Simulation summary

orthorhombic AuRhV (space group Cmcm) | r2SCAN | d_NN(V–V): 2.42 angstrom | distance between the nearest vanadium and rhodium atoms: 2.56 angstrom | distance between the nearest vanadium and gold atoms: 2.64 angstrom
monoclinic C2H12Br4HgN2O (space group P21/m) | r2SCAN+rVV10 | distance between the nearest hydrogen and oxygen atoms: 0.97 angstrom | distance between the nearest nitrogen and hydrogen atoms: 1.03 angstrom | distance between the nearest hydrogen and carbon atoms: 1.09 angstrom | distance between the nearest hydrogen and bromine atoms: 2.42 angstrom | distance between the nearest mercury and bromine atoms: 2.61 angstrom
trigonal PtPdAcO6 (space group P-31c) | r2SCAN | distance between the nearest platinum and oxygen atoms: 1.98 angstrom | distance between the nearest palladium and oxygen atoms: 1.99 angstrom | distance between the nearest actinium and oxygen atoms: 2.50 angstrom
C18H17FO2S (space group P-1) | r2SCAN+rVV10 | distance between the nearest carbon and hydrogen atoms: 1.08 angstrom | distance between the nearest carbon and fluorine atoms: 1.35 angstrom | distance between the nearest carbon and oxygen atoms: 1.36 angstrom | d_NN(C–C): 1.37 angstrom | distance between the nearest oxygen and sulfur atoms: 1.50 angstrom
cubic U3CaRb4S12 (space group Im-3m) | r2SCAN+rVV10 | distance between the nearest uranium and sulfur atoms: 2.44 angstrom | distance between the nearest calcium and sulfur atoms: 2.74 angstrom | distance between the nearest rubidium and sulfur atoms: 3.66 angstrom
TaNiSi (space group P21/m) | r2SCAN | distance between the nearest nickel and silicon atoms: 2.28 angstrom | distance between the nearest tantalum and silicon atoms: 2.53 angstrom
In2SiSe3 (space group P-1) | r2SCAN+rVV10 | distance between the nearest silicon and selenium atoms: 2.24 angstrom | distance between the nearest indium and selenium atoms: 2.95 angstrom
tetragonal ZnRhTi2 (space group P4/mmm) | r2SCAN | distance between the nearest titanium and rhodium atoms: 2.69 angstrom | distance between the nearest titanium and zinc atoms: 2.69 angstrom
orthorhombic MgLi2N2H2 (space group Pbcn) | r2SCAN | distance between the nearest nitrogen and hydrogen atoms: 1.03 angstrom | distance between the nearest lithium and nitrogen atoms: 2.04 angstrom | distance between the nearest magnesium and nitrogen atoms: 2.10 angstrom
β-magnesium antimonide | r2SCAN+rVV10 | distance between the nearest magnesium and antimony atoms: 2.81 angstrom
orthorhombic NiYBaSe3 (space group Cmcm) | r2SCAN+rVV10 | distance between the nearest nickel and selenium atoms: 2.44 angstrom | distance between the nearest yttrium and selenium atoms: 2.80 angstrom | distance between the nearest barium and selenium atoms: 3.23 angstrom
Bi2CoPtO8 (space group Cmmm) | r2SCAN+U | distance between the nearest cobalt and oxygen atoms: 1.98 angstrom | distance between the nearest platinum and oxygen atoms: 1.98 angstrom | distance between the nearest bismuth and oxygen atoms: 2.09 angstrom
orthorhombic AlGa2Pt2PdZr3 (space group Amm2) | r2SCAN | distance between the nearest palladium and aluminum atoms: 2.55 angstrom | distance between the nearest palladium and gallium atoms: 2.60 angstrom | distance between the nearest platinum and aluminum atoms: 2.66 angstrom | distance between the nearest zirconium and platinum atoms: 2.80 angstrom
cubic ordered Zr0.5Ti0.5Co (space group Fm-3m) | r2SCAN | distance between the nearest titanium and cobalt atoms: 2.69 angstrom | distance between the nearest zirconium and cobalt atoms: 2.69 angstrom
rhombohedral Sc8Sb3PTe4 (space group R-3m) | r2SCAN | distance between the nearest scandium and phosphorus atoms: 2.67 angstrom | distance between the nearest scandium and antimony atoms: 2.86 angstrom | distance between the nearest scandium and tellurium atoms: 2.97 angstrom
cubic Ga2Pd6La3 (space group Im-3m) | r2SCAN | distance between the nearest palladium and gallium atoms: 2.66 angstrom | distance between the nearest lanthanum and palladium atoms: 3.04 angstrom
Sr8PdRh3O16 (space group I-4) | r2SCAN | distance between the nearest rhodium and oxygen atoms: 1.97 angstrom | distance between the nearest palladium and oxygen atoms: 1.99 angstrom | distance between the nearest strontium and oxygen atoms: 2.44 angstrom
rhombohedral Al2Zn4MgBa (space group R-3m) | r2SCAN | distance between the nearest zinc and aluminum atoms: 2.61 angstrom | distance between the nearest magnesium and zinc atoms: 2.75 angstrom | distance between the nearest barium and zinc atoms: 3.40 angstrom
tetragonal In5Hf2 (space group P4/mbm) | r2SCAN | distance between the nearest hafnium and indium atoms: 3.04 angstrom | d_NN(In–In): 3.06 angstrom
monoclinic C12H8N6 (space group P21/c) | r2SCAN+rVV10 | distance between the nearest carbon and hydrogen atoms: 1.08 angstrom | d_NN(N–N): 1.31 angstrom | distance between the nearest carbon and nitrogen atoms: 1.34 angstrom | d_NN(C–C): 1.39 angstrom
triclinic C17H17BrO3 (space group P-1) | r2SCAN+rVV10 | distance between the nearest carbon and hydrogen atoms: 1.08 angstrom | distance between the nearest carbon and oxygen atoms: 1.21 angstrom | d_NN(C–C): 1.38 angstrom | distance between the nearest carbon and bromine atoms: 1.90 angstrom
hexagonal NiMg3Y10 (space group P63/mmc) | r2SCAN | distance between the nearest yttrium and nickel atoms: 2.76 angstrom | distance between the nearest yttrium and magnesium atoms: 3.12 angstrom
cubic FeNiSr2O6 (space group Fm-3m) | r2SCAN+U | distance between the nearest iron and oxygen atoms: 1.89 angstrom | distance between the nearest nickel and oxygen atoms: 1.93 angstrom | distance between the nearest strontium and oxygen atoms: 2.71 angstrom
tetragonal Al3GaZn4Y2 (space group P-4m2) | r2SCAN | distance between the nearest zinc and aluminum atoms: 2.42 angstrom | distance between the nearest zinc and gallium atoms: 2.55 angstrom | distance between the nearest yttrium and zinc atoms: 3.14 angstrom
monoclinic B3AsO6 (space group C2/c) | r2SCAN | distance between the nearest boron and oxygen atoms: 1.34 angstrom | distance between the nearest arsenic and oxygen atoms: 1.79 angstrom
tetragonal Ir4NiFe3 (space group I4/mmm) | r2SCAN | distance between the nearest iron and iridium atoms: 2.60 angstrom | distance between the nearest nickel and iridium atoms: 2.60 angstrom
tetragonal BaB2Se4 (space group I4/m) | r2SCAN | distance between the nearest boron and selenium atoms: 2.07 angstrom | distance between the nearest barium and selenium atoms: 3.33 angstrom
triclinic C28H38Br2Cu2N2P2PtS2 (space group P-1) | r2SCAN+rVV10 | distance between the nearest platinum and carbon atoms: 1.99 angstrom | distance between the nearest copper and bromine atoms: 2.40 angstrom
tetragonal ZnY5 (space group P4/mmm) | r2SCAN | distance between the nearest yttrium and zinc atoms: 3.12 angstrom | d_NN(Y–Y): 3.50 angstrom
hexagonal Al3Au2PdHf3 (space group P-62m) | r2SCAN | distance between the nearest gold and aluminum atoms: 2.60 angstrom | distance between the nearest palladium and aluminum atoms: 2.62 angstrom | distance between the nearest hafnium and palladium atoms: 2.81 angstrom
orthorhombic CoFeTa2 (space group Amm2) | r2SCAN | distance between the nearest tantalum and iron atoms: 2.53 angstrom | distance between the nearest tantalum and cobalt atoms: 2.54 angstrom
tetragonal Cu5Hf3 (space group P4/mmm) | r2SCAN | d_NN(Cu–Cu): 2.59 angstrom | distance between the nearest hafnium and copper atoms: 2.71 angstrom